DFT results

- rhombohedral TiBiFe2O6 in R3, -3% (11-20) biaxial strain, out-of-plane dimension fixed: PBEsol (remark: doubtful) E(ε) − E(0) 22.28 meV/atom
- Pb2SSe in P4/nmm, +1.5% shear strain between [100] and [001]: rVV10 E(ε) − E(0) 0.365 meV/atom, tangential stress 0.266 GPa
- Al2GeO5 in Pnma: MACE-MPA-0+D3(BJ) (machine-learned potential) K_0 149 GPa
- cubic lead(II) titanate in Pm-3m: r2SCAN (remark: doubtful: it includes the strain energy of another functional's geometry) ΔH_f -2.56 eV per atom [expt.: PbTiO3 (tetragonal, P4mm): formation enthalpy -1145.2 kJ/mol (298 K)]